{"formula": "Hf2CoNi3Si4", "sg": "C222", "xc": "PBEsol", "formation energy [eV per atom]": -0.83}
{"formula": "LiMo₃S₆", "sg": "P3̄m1, No. 164", "xc": "PET-OMat-S (machine-learned potential)", "remark": "doubtful: it includes the strain energy of another functional's geometry", "formation energy [eV per atom]": -0.68}
{"formula": "Zr₂WVO₈", "sg": "Cmmm, No. 65", "xc": "PBEsol", "formation energy [eV per atom]": -2.75}
{"formula": "Sn₄SSe₂Te", "sg": "Pm, No. 6", "xc": "LDA", "remark": "doubtful: it includes the strain energy of another functional's geometry", "formation energy [eV per atom]": -0.38}
{"formula": "ordered In₀.₅Ga₀.₅Se", "sg": "P4/mmm, No. 123", "xc": "PET-OMAD-S (machine-learned potential)", "formation energy [eV per atom]": -0.39}
{"formula": "NaW₂O₆", "sg": "Fm3̄m, No. 225", "xc": "PBE", "remark": "doubtful: it includes the strain energy of another functional's geometry", "formation energy [eV per atom]": -2.25}
{"formula": "WTa₃STe₇", "sg": "Pm, No. 6", "xc": "LDA", "remark": "doubtful: it includes the strain energy of another functional's geometry", "formation energy [eV per atom]": -0.35}
{"formula": "Co₃Au₃Sn₂", "sg": "P6̄m2, No. 187", "xc": "MS2", "remark": "doubtful: it includes the strain energy of another functional's geometry", "formation energy [eV per atom]": 0.03}